Computed values

At the PET-OMAD-S (machine-learned potential) level, MgTiN2 [Pmmn] (remark: without LO-TO splitting) shows a top zone-centre optical mode of 864 cm^-1.